Simulation summary

adsorbed layer of I atoms on Co/Si-terminated CoSi2(110), A = 1.21 nm² by rev-vdW-DF2 (remark: not checked against measurements) -> average formation energy per adsorbate with respect to I2 gas, 5.8 adsorbates/nm² -1.46 eV, average formation energy per adsorbate with respect to I2 gas, 6.6 adsorbates/nm² -1.38 eV, average formation energy per adsorbate with respect to I2 gas, 7.4 adsorbates/nm² -1.32 eV
SiH adlayer on the Mo(110) surface, A = 1.12 nm² by r2SCAN+rVV10//rev-vdW-DF2 -> adlayer formation energy per adsorbate at 14.3/nm², with gaseous SiH4 and H2 as reference states -1.13 eV
adsorbed CH3C layer on the Si-terminated (021) surface of C49-phase TiSi2 (lattice constants a < c < b), A = 1.36 nm² by r2SCAN+rVV10//rev-vdW-DF2 (remark: not checked against measurements; the surface itself rearranges) -> adlayer formation energy per adsorbate at 8.8/nm², with gaseous CH4 and H2 as reference states 2.45 eV, adlayer formation energy per adsorbate at 11.1/nm², with gaseous CH4 and H2 as reference states 2.79 eV
an adlayer of atomic P on Al-terminated θ-CuAl2(001), 1.46 nm² cell by r2SCAN+rVV10//rev-vdW-DF2 (remark: not checked against measurements; the surface itself rearranges; at best metastable in rev-vdW-DF2; may be far too high, as forms that rebuild the surface were set aside) -> adlayer formation energy per adsorbate at 14.4/nm², with gaseous PH3 and H2 as reference states -0.33 eV
CHC adlayer on the Ru(10-15) surface, A = 1.35 nm² by rev-vdW-DF2 -> adlayer formation energy per adsorbate at 0.7/nm², with gaseous CH4 and H2 as reference states 1.29 eV, adlayer formation energy per adsorbate at 3.0/nm², with gaseous CH4 and H2 as reference states 1.48 eV, adlayer formation energy per adsorbate at 4.4/nm², with gaseous CH4 and H2 as reference states 1.60 eV, adlayer formation energy per adsorbate at 5.9/nm², with gaseous CH4 and H2 as reference states 1.71 eV, adlayer formation energy per adsorbate at 7.4/nm², with gaseous CH4 and H2 as reference states 1.86 eV, adlayer formation energy per adsorbate at 8.1/nm², with gaseous CH4 and H2 as reference states 2.02 eV
adlayer of IrCp on Ir(111), A = 1.03 nm² by rev-vdW-DF2 (remark: not checked against measurements) -> average formation energy per adsorbate at a coverage of 1.0 nm⁻², relative to bulk Ir and gas-phase CH4 and H2 4.91 eV, average formation energy per adsorbate at a coverage of 1.9 nm⁻², relative to bulk Ir and gas-phase CH4 and H2 5.10 eV, average formation energy per adsorbate at a coverage of 2.9 nm⁻², relative to bulk Ir and gas-phase CH4 and H2 5.18 eV, average formation energy per adsorbate at a coverage of 3.9 nm⁻², relative to bulk Ir and gas-phase CH4 and H2 5.30 eV
an adlayer of CH on Si-terminated hexagonal MoSi2(10-11), 1.07 nm² cell by optB88-vdW//rev-vdW-DF2 (remark: not checked against measurements; at best metastable in rev-vdW-DF2; lies above a mixture of thinner and denser layers in rev-vdW-DF2) -> adlayer formation energy per adsorbate at 11.2/nm², with gaseous CH4 and H2 as reference states 1.43 eV
SiCl adlayer on the Rh(211) surface, A = 1.07 nm² by optB88-vdW//rev-vdW-DF2 -> adlayer formation energy per adsorbate at 0.9 nm⁻², from SiH4(g), HCl(g) and H2(g) -3.52 eV, adlayer formation energy per adsorbate at 2.8 nm⁻², from SiH4(g), HCl(g) and H2(g) -3.51 eV, adlayer formation energy per adsorbate at 3.7 nm⁻², from SiH4(g), HCl(g) and H2(g) -3.37 eV, adlayer formation energy per adsorbate at 5.6 nm⁻², from SiH4(g), HCl(g) and H2(g) -3.12 eV, adlayer formation energy per adsorbate at 7.5 nm⁻², from SiH4(g), HCl(g) and H2(g) -2.99 eV, adlayer formation energy per adsorbate at 9.4 nm⁻², from SiH4(g), HCl(g) and H2(g) -2.74 eV